Computed values

Ca2Zn6Al intermetallic (space group #164) | r2SCAN | Im ε_inter at ħω = 3 eV 8.7 | Im ε_inter at ħω = 5 eV 3.9
Ti2NbIn intermetallic (space group #123) | r2SCAN | Im ε_inter at ħω = 0.5 eV 49 | Im ε_inter at ħω = 0.75 eV 32 | Im ε_inter at ħω = 1 eV 32 | Im ε_inter at ħω = 1.25 eV 21 | Im ε_inter at ħω = 1.5 eV 22 | Im ε_inter at ħω = 2 eV 25
Ti5Sb (space group P-62m) | r2SCAN | Im ε_inter at ħω = 3 eV 16 | Im ε_inter at ħω = 5 eV 6.6
NbPt5Cu intermetallic (space group #123) | r2SCAN | Im ε_inter at ħω = 3 eV 31 | Im ε_inter at ħω = 5 eV 6.8
MnCo2ZnC (manganese cobalt zinc carbide) (space group #123) | r2SCAN | Im ε_inter at ħω = 3 eV 11 | Im ε_inter at ħω = 5 eV 8.3
W2MoB (space group Cmcm) | r2SCAN | Im ε_inter at ħω = 0.5 eV 77 | Im ε_inter at ħω = 0.75 eV 56 | Im ε_inter at ħω = 1 eV 43 | Im ε_inter at ħω = 1.25 eV 36 | Im ε_inter at ħω = 1.5 eV 34 | Im ε_inter at ħω = 2 eV 29
EuGdSe2 (europium gadolinium selenide) (space group #166) | r2SCAN+rVV10 | Im ε_inter at ħω = 0.5 eV 2.8 | Im ε_inter at ħω = 0.75 eV 11 | Im ε_inter at ħω = 1 eV 11 | Im ε_inter at ħω = 1.25 eV 6.6 | Im ε_inter at ħω = 1.5 eV 5.8 | Im ε_inter at ħω = 2 eV 3.3
Ca3Pt8Bi intermetallic (space group #160) | r2SCAN | Im ε_inter at ħω = 0.5 eV 86 | Im ε_inter at ħω = 0.75 eV 66 | Im ε_inter at ħω = 1 eV 38 | Im ε_inter at ħω = 1.25 eV 27 | Im ε_inter at ħω = 1.5 eV 23 | Im ε_inter at ħω = 2 eV 21